First-principles data

Calculations on VHf₅Si₄ (P4/m) with r²SCAN yield a shear modulus of 110 GPa and a Young's modulus of 265 GPa.

Calculations on Li₃Bi₅P₆O₂₄ (P1) with r2SCAN+rVV10 yield a shear modulus of 40 GPa and a Young's modulus of 98 GPa.

With r²SCAN, we obtain for lanthanum platinum borocarbide (LaPt₂B₂C) (I4/mmm) a shear modulus of 81 GPa and a Young's modulus of 213 GPa.

Calculations on BiSn₂Ba₂ (P4/mbm) with r2SCAN+rVV10 yield a shear modulus of 18 GPa and a Young's modulus of 46 GPa.

Calculations on CuIn5S8 (F-43m) with r²SCAN yield a shear modulus of 29 GPa and a Young's modulus of 77 GPa.

Calculations on CuCr2Se4 (Fd-3m) with r²SCAN yield a shear modulus of 31 GPa and a Young's modulus of 82 GPa.

With r²SCAN, we obtain for ZnSr₃O (Pm3̄m) a shear modulus of 16 GPa and a Young's modulus of 43 GPa.

Calculations on hexagonal Pd₂Ge with r²SCAN yield a shear modulus of 44 GPa and a Young's modulus of 122 GPa.

Calculations on HgCuAgGeTe₄ (I4̄) with r2SCAN+rVV10 yield a shear modulus of 17 GPa and a Young's modulus of 47 GPa.

Calculations on HfTaN (P4/nmm) with r²SCAN yield a shear modulus of 124 GPa and a Young's modulus of 317 GPa.

Calculations on Ti₇Fe₁₃O₃₀ (P1) with r2SCAN+U yield a shear modulus of 74 GPa and a Young's modulus of 197 GPa.

Calculations on GaTi₂Ge₃ (Amm2) with r²SCAN yield a shear modulus of 87 GPa and a Young's modulus of 209 GPa.

With r²SCAN, we obtain for Mn4Fe3Al (R-3m) a shear modulus of 43 GPa and a Young's modulus of 108 GPa.

Calculations on Cu₅Pd₄Sb (P1̄) with r²SCAN yield a shear modulus of 50 GPa and a Young's modulus of 136 GPa.

Calculations on SrPdCuAl5 (P4mm) with r²SCAN yield a shear modulus of 43 GPa and a Young's modulus of 110 GPa.

Calculations on Ti₆ON (P3̄1c) with r²SCAN yield a shear modulus of 102 GPa and a Young's modulus of 254 GPa.

With r²SCAN, we obtain for kyanite-type Al₂GeO₅ a shear modulus of 114 GPa and a Young's modulus of 281 GPa.

Calculations on spinel nickel germanate with r2SCAN+U yield a shear modulus of 91 GPa and a Young's modulus of 239 GPa.

Calculations on Sr2ZnF2 (I4/mmm) with r²SCAN yield a shear modulus of 17 GPa and a Young's modulus of 43 GPa.

Calculations on PtYGe₂ (Immm) with r²SCAN yield a shear modulus of 59 GPa and a Young's modulus of 152 GPa.

With r²SCAN, we obtain for lithium zinc thiophosphate (LiZnPS₄) (I4̄) a shear modulus of 17 GPa and a Young's modulus of 43 GPa.

Calculations on kyawthuite (bismuth antimonate) (C2/c) with r2SCAN+rVV10 yield a shear modulus of 70 GPa and a Young's modulus of 173 GPa.

Calculations on Ta₃Ti (Fm3̄m) with r²SCAN yield a shear modulus of 43 GPa and a Young's modulus of 118 GPa.

With r²SCAN, we obtain for PtZr₃C (Cmcm) a shear modulus of 80 GPa and a Young's modulus of 207 GPa.